{"compound": "(31-41) twin grain boundary in WC-structured WC", "method": "RPBE", "remark": "not checked against measurements", "work of separation per unit area [J/m²]": 3.96}
{"compound": "the Σ11 (113)[1-10] symmetric tilt grain boundary in fcc Cu", "method": "DFT (PBEsol)", "remark": "not checked against measurements", "work of separation per unit area [J/m²]": 3.52}
{"compound": "Σ5 (430)/(100)[001] asymmetric tilt grain boundary in bcc W", "method": "RPBE", "remark": "not checked against measurements", "work of separation per unit area [J/m²]": 4.59}
{"compound": "the Σ3 (11-1)/(-1-15)[1-10] asymmetric tilt grain boundary in rock-salt TaC", "method": "r2SCAN meta-GGA", "remark": "not checked against measurements", "work of separation per unit area [J/m²]": 4.43}
{"compound": "the (112)[1-10] symmetric tilt grain boundary in θ-CuAl2", "method": "r2SCAN meta-GGA", "remark": "not checked against measurements; a lower structure may exist", "work of separation per unit area [J/m²]": 2.27}
{"compound": "Σ3 (111)[1-10] symmetric tilt grain boundary in fluorite NiSi2", "method": "RPBE", "remark": "not checked against measurements", "work of separation per unit area [J/m²]": 1.10}
{"compound": "the Σ27 (115)[1-10] symmetric tilt grain boundary in CsCl-type RhAl", "method": "RPBE", "remark": "not checked against measurements", "work of separation per unit area [J/m²]": 2.97}
{"compound": "(307)[010] symmetric tilt grain boundary in WSi2 with the C11b structure", "method": "r2SCAN meta-GGA", "remark": "not checked against measurements; the cut leaves faces that lie above the crystal's plain ones", "work of separation per unit area [J/m²]": 3.93}
{"compound": "(32-51) twin boundary in hcp Hf", "method": "DFT (PBEsol)", "remark": "not checked against measurements", "work of separation per unit area [J/m²]": 3.32}
{"compound": "Rh/Rh via interface, fcc (111) on both sides, with 7.1 N atoms/nm² at the interface", "system": "listed from the bottom up, close-packed rows parallel, the two leads twinned", "method": "RPBE", "remark": "the same calculation in r2SCAN missed its lab check; an idealized interface", "lowest work of separation over all cuts [J/m²]": 1.64}
{"compound": "the (40-45) twin boundary in WC-type TaN", "method": "RPBE", "remark": "not checked against measurements; a lower structure may exist; the cut leaves faces that lie above the crystal's plain ones", "work of separation per unit area [J/m²]": 3.76}
{"compound": "Σ5 (210)[001] symmetric tilt grain boundary in rock-salt TiC", "method": "RPBE", "remark": "not checked against measurements", "work of separation per unit area [J/m²]": 2.76}
{"compound": "the Σ39 (752)[-111] symmetric tilt grain boundary in fcc Al", "method": "r2SCAN meta-GGA", "remark": "not checked against measurements; the work of separation may be too high", "work of separation per unit area [J/m²]": 1.56}
{"compound": "Ir/Ir via interface, fcc (111) on both sides, with 6.9 H atoms/nm² at the interface", "system": "sequence from the lowest layer up, close-packed rows parallel, top and bottom leads aligned", "method": "DFT (PBEsol)", "remark": "the same calculation in r2SCAN missed its lab check; an idealized interface", "lowest work of separation over all cuts [J/m²]": 4.42}
{"compound": "D023 Al3Zr(114) / 7.7 Cl atoms per nm² / D023 Al3Zr(114) junction", "system": "listed from the bottom up, close-packed rows parallel, the two leads twinned", "method": "r2SCAN meta-GGA", "remark": "this method missed its lab check; an idealized interface; the parted faces rebuild; a lower structure may exist", "lowest work of separation over all cuts [J/m²]": 0.34}
{"compound": "the Σ99 (771)[1-10] symmetric tilt grain boundary in rock-salt TiN", "method": "r2SCAN meta-GGA", "remark": "not checked against measurements; a lower structure may exist", "work of separation per unit area [J/m²]": 2.99}
{"compound": "Σ21 (4-21)[11-2] symmetric tilt grain boundary in rock-salt HfN", "method": "r2SCAN meta-GGA", "remark": "not checked against measurements", "work of separation per unit area [J/m²]": 2.89}
{"compound": "Σ3 asymmetric tilt GB in fcc Ag, (22-1) plane of one grain facing (001) of the other, tilt axis [1-10]", "method": "RPBE", "remark": "not checked against measurements", "work of separation per unit area [J/m²]": 0.98}
{"compound": "Ru (hcp) bicrystal with a (20-27) symmetric tilt boundary, rotation axis [1-210]", "method": "RPBE", "remark": "not checked against measurements; a lower structure may exist; the work of separation may be too high; may not be converged; the cut leaves faces that lie above the crystal's plain ones", "work of separation per unit area [J/m²]": 4.41}
{"compound": "Σ5 (110)/(7-10)[001] asymmetric tilt grain boundary in diamond-cubic Si", "method": "HSE06 hybrid DFT", "remark": "not checked against measurements", "work of separation per unit area [J/m²]": 2.84}
{"compound": "the Si-terminated fluorite CoSi2(111) / 3.3 O atoms per nm² / Si-terminated fluorite CoSi2(111) junction", "system": "listed from the bottom up, close-packed rows parallel, the two leads aligned", "method": "r2SCAN meta-GGA", "remark": "this method missed its lab check; an idealized interface; a lower structure may exist", "lowest work of separation over all cuts [J/m²]": 2.77}
{"compound": "Σ21 (111) twist grain boundary in diamond-cubic Ge", "method": "r2SCAN meta-GGA", "remark": "not checked against measurements", "work of separation per unit area [J/m²]": 1.97}
{"compound": "(313)-twin boundary in the C54 form of TiSi2", "system": "axes ordered a < b < c", "method": "r2SCAN meta-GGA", "remark": "not checked against measurements", "work of separation per unit area [J/m²]": 2.45}
{"compound": "Σ3 (112) twin boundary in B20 CoSi", "method": "r2SCAN meta-GGA", "remark": "not checked against measurements; r2SCAN probably overstates its magnetism", "work of separation per unit area [J/m²]": 3.60}